First-principles data

compound & space group & case & functional & result \\
\hline
Ba$_3$Sc$_2$WO$_9$ & No. 164 & - & hybrid DFT (HSE06) & computed minimum direct energy gap 3.96 eV \\
La$_3$ScO$_6$ & No. 14 & - & DFT (r2SCAN) & heat of formation -3.67 eV/atom \\
ZnIn$_2$GeN$_4$ & No. 121 & Ni interstitial defect (Ni$_\text{i}$) & DFT (r2SCAN) & lattice volume expansion due to a single nickel interstitial 15.7 Å^3; change in total cell magnetisation on addition of one nickel atom 0.00 μB \\
Cd2ScSbO6 & P21/c & neutral O vacancy, O-rich & DFT (r2SCAN) & E$_f$ 4.08 eV \\
ScPt7 & Fm-3m & neutral Sc vacancy, Sc-rich & DFT (r2SCAN) & E$_f$ 4.16 eV \\
orthorhombic NiSe$_2$ & - & - & DFT (r2SCAN) & magnetic moment per atom 0.00 μ_B/atom \\
ZrSn$_2$S$_4$ & No. 55 & - & r2SCAN+rVV10 & V/N 25.5 Å³ per atom \\
La$_3$PtSn & No. 62 & - & r2SCAN+rVV10, harmonic & r2SCAN wavenumber of the lowest Γ-point optical phonon (negative when imaginary) 32 cm-1; ω$_{max}$(Γ) (r2SCAN, no LO-TO splitting) 141 cm-1; softest cell-doubling zone-boundary phonon in r2SCAN (imaginary frequencies given as negative) 19 cm-1; wavenumber of the largest imaginary mode at the r²SCAN level (written as negative, 0 if absent) 0 cm-1; highest phonon frequency calculated with r2SCAN 141 cm-1; average phonon frequency ⟨ω⟩ calculated with r2SCAN 90 cm-1 \\